Simulation summary

[r2SCAN on r2SCAN+rVV10 geometries] α-cristobalite SiO2(101) slab with single (Q3) silanols at a coverage of 4.9 nm⁻², Si atom (in Cl2Si; bonded to 2 Cl, and to O and Si of the surface) of reacted SiCl2 (turned into Cl2HOSi (with OH from the slab, on Si)), surface concentration Γ = 0.61 nm⁻² (remark: other products may be lower): Bader charge on Si in the ground state = 2.12 e, Bader charge on core-ionised Si, counting the hole's positive charge = 1.62 e, adsorbate Bader electron gain in the core-hole state (overstates charge transfer) = 0.80
[r2SCAN on r2SCAN+rVV10 geometries] bare Si(100) slab with p(2×2) dimer buckling, surface Si atom (bonded to 3 Si, and to Si of the adsorbate; 0.3 Å below the adsorbate-free surface's top heavy atom) beside reacted Si2Cl6 (split into Cl5Si2 (on Si) and Cl (on Si)), surface concentration Γ = 0.85 nm⁻² (remark: other products may be lower): Bader charge on Si in the ground state = 0.23 e, Bader charge on core-ionised Si, counting the hole's positive charge = -1.44 e
[r2SCAN on r2SCAN+rVV10 geometries] clean monoclinic HfO2(-111) surface, Si atom (in C3H10NSi; bonded to N and 3 C) of reacted SiMe3(NHSiMe3) (split into C3H9Si (on O) and C3H10NSi (on Hf)), surface concentration Γ = 0.76 nm⁻² (remark: other products may be lower): Bader charge on Si in the ground state = 2.87 e, Bader charge on core-ionised Si, counting the hole's positive charge = 2.21 e, adsorbate Bader electron gain in the core-hole state (overstates charge transfer) = 0.18
[r²SCAN] 4H-silicon carbide, boron substituting for carbon complexed with arsenic substituting for silicon (B_C–As_Si), 4H phase, charge state 0, on the C site coordinated by 4 Si at 1.89 Å and the Si site coordinated by 4 C at 1.89 to 1.90 Å: Bader charge on a single Si atom at 3.9 Å from the defect centre = 2.74 e
[r2SCAN on r2SCAN+rVV10 geometries] am-Al2O3 with a surface OH concentration of 7.2 per nm², Si atom (in Cl2Si; bonded to 2 Cl, and to O and Al of the surface) of reacted SiCl2 (turned into Cl2HOSi (with OH from the slab, on Al)), surface concentration Γ = 0.90 nm⁻² (remark: one small patch, and a learned potential made the glass; the surface is metastable, as it has a lower form; other products may be lower): Bader charge on Si in the ground state = 1.61 e, Bader charge on core-ionised Si, counting the hole's positive charge = 1.53 e, adsorbate Bader electron gain in the core-hole state (overstates charge transfer) = 0.37
[r2SCAN on r2SCAN+rVV10 geometries] pristine (010) facet of Pnma NiSi (smallest lattice constant b), surface Si atom (bonded to 4 Ni and Si, and to Si of the adsorbate; 0.1 Å above the adsorbate-free surface's top heavy atom) beside intact adsorbed SiCl4, surface concentration Γ = 0.89 nm⁻² (remark: the thin slab distorts; the surface is metastable, as it has a lower form; at best metastable, as a reacted form is lower): Bader charge on Si in the ground state = 0.44 e, Bader charge on core-ionised Si, counting the hole's positive charge = -0.60 e
[r²SCAN] β-silicon nitride, arsenic substituting for silicon (As_Si), charge state -3: Bader charge on a single Si atom at 3.9 Å from the defect centre = 3.07 e
[r2SCAN on r2SCAN+rVV10 geometries] uncovered (111) face of CoSi2 with a terminal silicon–cobalt–silicon trilayer, surface Si atom (bonded to 3 Co and 2 Si, and to Al of the adsorbate; level with the adsorbate-free surface's top heavy atom; one of 3 alike) beside reacted AlMe3 (split into CH3Al (on Co and Si) and 2 × CH3 (on Si)), surface concentration Γ = 0.91 nm⁻² (remark: other products may be lower): Bader charge on Si in the ground state = 0.11 e, Bader charge on core-ionised Si, counting the hole's positive charge = -0.70 e